Calculated properties

formula	space group	case	method	remark	isotropic ⁵⁷Fe hyperfine coupling a [MHz]	axial ⁵⁷Fe hyperfine coupling b (A∥ = a + 2b) [MHz]
GaN	-	iron-for-gallium substitution next to a nitrogen monovacancy, charge 0, spin 2, about Cs symmetry, nucleus: Fe with 3 N at 1.99 to 2.03 Å, part of the defect and with the most spin	HSE	transition-metal guests' couplings missed their lab check; the orbital term is left out, and may be large	-11.0	5.50
alpha-Al2O3	R-3c	iron-for-aluminum substitution, charge -2, spin 3/2, about C3 symmetry, nucleus: Fe with 6 O at 2.02 to 2.29 Å, part of the defect and with the most spin	r2SCAN on HSE06 geometries	transition-metal guests' couplings missed their lab check; the orbital term is left out, and may be large	-15.6	1.76
4H-SiC	-	iron-for-silicon substitution, 4H polytype, charge +2, spin 1, on the hexagonal site of Si, about C3v symmetry, nucleus: Fe with 4 C at 1.91 Å, part of the defect and with the most spin	HSE	transition-metal guests' couplings missed their lab check; may be spin-contaminated; the orbital term is left out, and may be large	-7.54	-0.01
Si	-	iron on a lattice site, charge -1, spin 5/2, about Td symmetry, nucleus: Fe with 4 Si at 2.39 Å, part of the defect and with the most spin	PBEsol on HSE06 geometries	transition-metal guests' couplings missed their lab check; not a gapped ground state in this method; the orbital term is left out, and may be large	-3.06	0.00